Simulation summary

formula	space group	case	theory	result
Cu2NbVO6	R3	uniaxial strain ∥ [0001]: -1.5%	HSE06 hybrid DFT	volume 10.8 Å³/atom
CeYNi2Bi2	P-4m2	-	DFT (PBEsol)	formation energy -0.65 eV/atom
IrCo2	Fd-3m	-	PBEsol+DMFT	largest lasting moment of a d shell in the paramagnet 0.593 μB; largest instantaneous moment of a d shell 1.579 μB; mass enhancement of the quasiparticles 1.708
RbCu2Zn2As3	P-4m2	-	r2SCAN meta-GGA	density 5.648 g/cm³; mean distance to the nearest neighbour 2.600 Å; lattice constant a 4.025 Å; lattice constant c 10.31 Å; mean distance from the Cu site to its 9 nearest neighbours 2.728 Å